A sheet of AsSbSe3 was studied in DFT-PBEsol (remark: doubtful), where its EA equals 4.69 eV.